DFT results

We ran DFT-r2SCAN on Sr_Mg (4-fold site) in Mg3Nb6O11 (P-3m1) (1 of 6 replaced) and found that its a is 6.108 Å, its c-axis lattice parameter is 7.560 Å, its average distance from the dopant site to its 4 nearest neighbors is 2.251 Å and its relative change in mean atomic volume is 3.224 %.
We ran DFT-r2SCAN on hexagonal close-packed nickel and found that its electronic DOS in a window of about ±0.4 eV centered on the Fermi energy is 1.404 states/eV per atom, its spin polarization near the Fermi level is -78.31 % and its largest on-site spin moment is 0.719 Bohr magnetons. Experimentally, Ni (fcc, Fm-3m) has an ordered moment of 0.6 μB (for Ni, 0 K, neutron diffraction).
We ran HSE03 on the (010) facet of AsIn3S3 (Cm) (4.0 Å slab) and found that its calculated E_gap is 2.06 eV.
We ran DFT-HSE06 on Zr_Ta in B1 tantalum carbide (1 of 27 replaced) (remark: doubtful: the cell isn't fully relaxed) and found that its electronic DOS in a window of about ±0.4 eV centered on the Fermi energy is 0.250 states/eV per atom.
When a neutral Bi-on-Al antisite (site 2 of 2) in LaBiAl2O6 (R3) (40-atom cell, from the pure elements) is calculated with MACE-MPA-0+D3(BJ) (machine-learned potential), the formation energy E_f is 8.25 eV.
We ran DFT-PBEsol on the (100) facet of B2CRh2Y (I4/mmm) (3.7 Å slab) and found that its surface energy is 2.10 J m⁻².
When CrMoN4Ta2 (P-6m2) is calculated with DFT-HSE06, the calculated E_gap is 0.00 eV.
We ran WC on CoFeGaNb (F-43m) and found that its electronic DOS in a window of about ±0.4 eV centered on the Fermi energy is 0.642 states/eV per atom, its spin polarization near the Fermi level is 53.81 %, its largest on-site spin moment is 0.579 Bohr magnetons, its MCA energy (positive for easy-axis anisotropy) is 0.000 meV/atom, its magneto-crystalline anisotropy energy (MAE) per volume (positive values favour an easy axis) is 0.000 MJ/m³ and its orbital magnetic moment μ_L of the most magnetic species is 0.016 Bohr magnetons.